With HSE06-D3(BJ)//r2SCAN+rVV10, we obtain for the reaction N-H* + HfCl4 → N-HfCl3* + HCl at a full inhibitor layer of (3-aminopropyl)triethoxysilane (bound by APTES → SiC9H22NO3* + H*; 1.7 per nm²) on a-Si$_3$N$_4$ with 4.3 NH$_2$/nm² and 4.3 NH/nm² (1.16 nm² cell) (remark: not checked against measurements; its edge-sharing tetrahedra may be unusually reactive; one patch of a glass that a learned potential made; the reference layer relaxed to a lower form; the slab has a lower form) an apparent activation energy relative to the separated reactants of -0.70 eV, an energy barrier with respect to the adsorbed state of 1.44 eV and a ΔE$_{TS}$ = E$_{TS}$(with inhibitor) − E$_{TS}$(without inhibitor), best site on each surface of 0.80 eV.

Calculations on the reaction O-H* + HfCp(NMe2)3 → O-Hf(C5H5)(NMe2)2* + HNMe2 (HfCp(NMe2)3 = (cyclopentadienyl)tris(dimethylamido)hafnium) at a full inhibitor layer of octylphosphonic acid (bound by OctPO3H2 + OH* → PC8H17O3* + H* + H2O; 5.0 per nm²), less one molecule per cell, on amorphous HfO$_2$ surface bearing 6.7 OH groups per nm² (1.19 nm² cell) with HSE06-D3(BJ)//r2SCAN+rVV10 (remark: not checked against measurements; from a constrained structure, not a true saddle; one patch of a glass that a learned potential made; the reference layer relaxed to a lower form) yield an apparent activation energy relative to the separated reactants of 7.00 eV, an energy barrier with respect to the adsorbed state of 7.74 eV and a ΔE$_{TS}$ = E$_{TS}$(with inhibitor) − E$_{TS}$(without inhibitor), best site on each surface of 8.74 eV.

With optB88-vdW//r2SCAN+rVV10, we obtain for the reaction [C2H2N3]* + Ru(tmm)(CO)3 → [C2H2N3]Ru(tmm)(CO)2* + CO (Ru(tmm)(CO)3 = tricarbonyl(trimethylenemethane)ruthenium) at a full inhibitor layer of 1,2,4-triazole (bound by triazole → C2H2N3* + ½ H2; 5.4 per nm²), less one molecule per cell, on bare Cu(111) (1.48 nm² cell) (remark: not checked against measurements; a spectator ligand has slipped on or left its metal; an unconfirmed saddle; its electronic state is in doubt; the top may be a constrained point on the way into the layer) an apparent activation energy relative to the separated reactants of 0.72 eV and an energy barrier with respect to the adsorbed state of 1.43 eV.

Calculations on the reaction CoCp2 → Co(C5H5)* + C5H5* (CoCp2 = bis(cyclopentadienyl)cobalt) at a full inhibitor layer of butanethiol (bound by BuSH → C4H9S* + ½ H2; 5.7 per nm²) on clean ruthenium (0001) surface (1.57 nm² cell) with optB88-vdW//r2SCAN+rVV10 (remark: not checked against measurements; from a constrained structure, not a true saddle; the inhibitors move aside, over an unknown barrier) yield an apparent activation energy relative to the separated reactants of 4.27 eV, an energy barrier with respect to the adsorbed state of 5.03 eV and a ΔE$_{TS}$ = E$_{TS}$(with inhibitor) − E$_{TS}$(without inhibitor), best site on each surface of 5.26 eV.

Calculations on the reaction O-H* + HfCl4 → O-HfCl3* + HCl at a full inhibitor layer of 3-hexyne (bound by hexyne + H* → C6H11*; 3.1 per nm²) on TiN(111) terminated by a full O overlayer where the next N plane would sit, with one H per three O (1.62 nm² cell) with rev-vdW-DF2//r2SCAN+rVV10 (remark: not checked against measurements; from a constrained structure, not a true saddle; the true top may be higher) yield an apparent activation energy relative to the separated reactants of 1.40 eV, an energy barrier with respect to the adsorbed state of 1.78 eV and a ΔE$_{TS}$ = E$_{TS}$(with inhibitor) − E$_{TS}$(without inhibitor), best site on each surface of 2.29 eV.

With rev-vdW-DF2//r2SCAN+rVV10, we obtain for the reaction Si2Cl6 → Si2Cl5* + Cl* at a full inhibitor layer of butanethiol (bound by BuSH → C4H9S* + ½ H2; 6.1 per nm²), less one molecule per cell, on clean tungsten (110) surface (1.48 nm² cell) (remark: not checked against measurements; from a constrained structure, not a true saddle; the inhibitors move aside, over an unknown barrier; the reference layer relaxed to a lower form) an apparent activation energy relative to the separated reactants of 1.80 eV, an energy barrier with respect to the adsorbed state of 2.26 eV and a ΔE$_{TS}$ = E$_{TS}$(with inhibitor) − E$_{TS}$(without inhibitor), best site on each surface of 2.33 eV.

With HSE06-D3(BJ)//r2SCAN+rVV10, we obtain for the reaction O-[C10H23Si]* + Ru(EtCp)2 → O-Ru(EtCp)* + [C10H23Si]EtCp (Ru(EtCp)2 = bis(ethylcyclopentadienyl)ruthenium) at a full inhibitor layer of (dimethylamino)dimethyl(octyl)silane (bound by SiMe2(nOct)(NMe2) + H* → SiC10H23* + C2H7N; 2.8 per nm²), less one molecule per cell, on amorphous SiO$_2$ surface bearing 4.1 OH groups per nm² (1.45 nm² cell) (remark: not checked against measurements; from a constrained structure, not a true saddle; one patch of a glass that a learned potential made; the reference layer relaxed to a lower form; the slab has a lower form) an apparent activation energy relative to the separated reactants of 4.93 eV and an energy barrier with respect to the adsorbed state of 5.82 eV.

Calculations on the reaction Ru(acac)2(CO)2 → Ru(acac)(CO)2* + acac* (Ru(acac)2(CO)2 = bis(acetylacetonato)dicarbonylruthenium) on (0001) surface of wurtzite CoO bearing 5.7 bridging OH groups per square nanometre, representing cobalt native oxide (1.40 nm² cell) with rev-vdW-DF2//r2SCAN+rVV10 (remark: r2SCAN+rVV10 missed its lab check on barriers; a lower path may exist; this method nearly closes the oxide's gap) yield an apparent activation energy relative to the separated reactants of 0.53 eV.